Calculations on a sheet of HfZrS4 (C2/m) (1 layer) with PBE+D3(BJ) yield a hole mass (harmonic mean over directions) of 0.255 m_e. With r²SCAN+D3(BJ), we obtain for Hf1 Pt3 S3 Se5 (Pm) a hole mass (harmonic mean over directions) of 2.294 m_e. Calculations on ordered Sn0.5Si0.25Ge0.25O2 (Immm) with r2SCAN meta-GGA yield a hole mass (harmonic mean over directions) of 1.375 m_e, a shear modulus (Hill average) of 126.7 GPa, a Young's modulus (Hill average) of 323.9 GPa, a highest zone-centre vibration of the computed cell of 834.7 cm⁻¹ and an energy of mixing from SnSiO4 and SnGeO4 in the Cmmm structure of 3.121 meV/atom. Calculations on ordered K2NaAlAs0.5P1.5 (Cm) with DFT (PBEsol) (remark: doubtful) yield a hole mass (harmonic mean over directions) of 2.622 m_e. With PBE+D3(BJ), we obtain for K5Sr2As3 (I4/mmm) a hole mass (harmonic mean over directions) of 0.502 m_e. Calculations on Cd1 Mg1 O3 Zn1 (Cm) with r2SCAN meta-GGA yield a hole mass (harmonic mean over directions) of 0.806 m_e. Calculations on Ga1 In2 N6 Sc3 (C2/m) with DFT (PBEsol) yield a hole mass (harmonic mean over directions) of 0.608 m_e. With DFT (PBEsol), we obtain for O6 Pb1 Sr1 Ti2 (I-42m) (remark: doubtful) a hole mass (harmonic mean over directions) of 1.038 m_e. With rev-vdW-DF2, we obtain for a 2D form of Hf2 S2 Se4 Zr1 (Cm) (1 monolayer) a hole mass (harmonic mean over directions) of 0.184 m_e. With DFT (PBEsol), we obtain for Ba1 O6 Pb1 Sr1 Zr1 (F-43m) (remark: doubtful) a hole mass (harmonic mean over directions) of 1.226 m_e. With DFT-LDA, we obtain for Li2SeS (P63mc) (remark: doubtful: the gap is so narrow that the bands may be inverted) a hole mass (harmonic mean over directions) of 0.613 m_e. With DFT (PBEsol), we obtain for Al1 As3 Ga1 In1 (Imm2) a hole mass (harmonic mean over directions) of 0.086 m_e, a shear modulus (Hill average) of 35.09 GPa, a Young's modulus (Hill average) of 89.26 GPa, a Poisson's ratio (Hill average) of 0.272 and a Vickers hardness (empirical estimate) of 5.298 GPa. Calculations on a 2D form of ordered GeSb2Se1.5Te2.5 (Cm) (1 monolayer) with r2SCAN meta-GGA yield a hole mass (harmonic mean over directions) of 0.351 m_e. With PBE+D3(BJ), we obtain for Cd1 K2 O3 Zn1 (P21) a hole mass (harmonic mean over directions) of 0.751 m_e and an energy of mixing from K2Cd2O3 and K2Zn2O3 in the P21/c structure of -2.296 meV/atom. Calculations on Y2TaNbO8 (P1) with DFT (PBEsol) yield a hole mass (harmonic mean over directions) of 1.855 m_e and an energy of mixing from YNbO4 and YTaO4 in the P21 structure of 0.373 meV/atom. With r²SCAN+D3(BJ), we obtain for a sheet of W2SSe2Te (Cm) (1 layer) a hole mass (harmonic mean over directions) of 0.475 m_e. Calculations on a 2D form of ordered GeS0.5Se0.5 (Pmc21) (2 layers thick) with rev-vdW-DF2 yield a hole mass (harmonic mean over directions) of 0.422 m_e. Calculations on Cd3 Mg3 S3 Se1 Te2 (P31m) with DFT (PBE) yield a hole mass (harmonic mean over directions) of 0.459 m_e, a shear modulus (Hill average) of 14.86 GPa, a Young's modulus (Hill average) of 40.10 GPa, a highest zone-centre vibration of the computed cell of 329.2 cm⁻¹ and an energy of mixing from MgCdSTe and MgCdSSe in the P3m1 structure of -1.295 meV/atom. Calculations on Hg3 Mg3 S1 Se5 (P31m) with DFT (PBEsol) yield a hole mass (harmonic mean over directions) of 0.164 m_e and an energy of mixing from HgMgS2 and HgMgSe2 in the P3m1 structure of 8.080 meV/atom. With DFT (PBE), we obtain for Ag1 Cl6 Cs2 Ga1 (P-3m1) (remark: doubtful) a hole mass (harmonic mean over directions) of 4.806 m_e. With r2SCAN meta-GGA, we obtain for Cs3 F2 H1 (Immm) (remark: doubtful) a hole mass (harmonic mean over directions) of 1.832 m_e. Calculations on ScIn2AlN4 (Cm) with r2SCAN meta-GGA (remark: doubtful) yield a hole mass (harmonic mean over directions) of 1.182 m_e. With PBE+D3(BJ), we obtain for ordered Bi3SbSe0.5S0.5Te5 (P1) (remark: doubtful: the gap is so narrow that the bands may be inverted) a hole mass (harmonic mean over directions) of 0.104 m_e. With DFT (PBEsol), we obtain for Hf1 S4 Sn1 (Imma) (remark: doubtful: the gap is so narrow that the bands may be inverted) a hole mass (harmonic mean over directions) of 0.404 m_e. Calculations on Bi2 Ge1 Se4 (R3m) with rVV10 (remark: doubtful: the gap is so narrow that the bands may be inverted) yield a hole mass (harmonic mean over directions) of 0.560 m_e. Calculations on InAlO3 (R3c) with PBE+D3 yield a hole mass (harmonic mean over directions) of 2.698 m_e. Calculations on a 2D form of tungstenite (tungsten disulfide) (P63/mmc) (1 monolayer) with rev-vdW-DF2 yield a hole mass (harmonic mean over directions) of 0.424 m_e. Calculations on Ge2 Hf1 N4 (Fd-3m) with DFT (PBE) yield a hole mass (harmonic mean over directions) of 0.884 m_e and an energy of mixing from Ge3N4 and Hf3N4 in the Fd-3m structure of 152.4 meV/atom. With MS2, we obtain for a 2D form of PtS2 (platinum disulfide) (P-3m1) (2 layers thick) a hole mass (harmonic mean over directions) of 0.524 m_e. Calculations on a 2D form of MgAl2S4 (magnesium thioaluminate) (R-3m) (1 monolayer) with PBE+D3(BJ) yield a hole mass (harmonic mean over directions) of 0.663 m_e. Calculations on a sheet of Mo2S2SeTe (Cm) (2 layers) with GLLB-SC yield a hole mass (harmonic mean over directions) of 1.495 m_e. Calculations on Ag1 Cs4 Na1 S8 Ta2 (F222) with DFT (PBE) yield a hole mass (harmonic mean over directions) of 2.173 m_e.